Computed values

GGA-PBEsol predicts that diffusion of the Si vacancy along the coincidence interface of Si-terminated CoSi2(111) with bcc Ta(110) (matched at 5:8 surface cells, rotated by 24.7°, Ta strained by 0.5% and -1.5%) (remark: the same calculation in r2SCAN missed its lab check; an idealized interface) has a migration barrier in the easiest direction minus the bulk's, plus the segregation energy of -1.16 eV.
GGA-PBEsol predicts that diffusion of the Si self-interstitial along the coincidence interface of tetragonal MoSi2(110) with Ti(0001) (matched at 4:9 surface cells, rotated by 0.1°, Ti strained by 2.8% and 2.5%) (remark: the same calculation in r2SCAN missed its lab check; an idealized interface; metastable, as the host can rebuild around the defect; the defect probably lies lower away from the interface) has a migration barrier in the easiest direction minus the bulk's, plus the segregation energy of -4.12 eV.
RPBE predicts that diffusion of the Si self-interstitial along the coincidence interface of tetragonal MoSi2(110) with Ti-terminated TiN(111) (matched at 4:9 surface cells, rotated by 0.1°, TiN strained by 0.9% and 0.6%) (remark: the same calculation in r2SCAN missed its lab check; an idealized interface; may depend on the cell's width) has a migration barrier in the easiest direction minus the bulk's, plus the segregation energy of -0.97 eV.
r²SCAN predicts that diffusion of the Si self-interstitial along the coincidence interface of tetragonal MoSi2(110) with N-terminated WC-type TaN(0001) (matched at 4:9 surface cells, rotated by 0.1°, TaN strained by 2.8% and 2.5%) (remark: this method missed its lab check; an idealized interface) has a migration barrier in the easiest direction minus the bulk's, plus the segregation energy of -4.99 eV.
GGA-PBEsol predicts that diffusion of the Si vacancy along the (114)[1-10] symmetric tilt grain boundary in C11b MoSi2 (remark: not checked against measurements) has a migration barrier in the easiest direction minus the bulk's, plus the segregation energy of -2.45 eV.